Computed values

According to PBEsol, HfMg2B6 (Cmmm) has a phonon-limited resistivity along the most conductive direction at 300 K of 7.01 micro-ohm cm, a ratio of the largest to the smallest principal resistivity of 1.85, a ρ_ph(77 K) from Ziman's resistivity formula of 0.52 micro-ohm cm, a temperature coefficient of the phonon-limited resistivity at 300 K of 0.563 % per K, an electron momentum relaxation time at 300 K (Drude model) of 21.1 fs and a PBEsol plasma energy of 4.92 eV.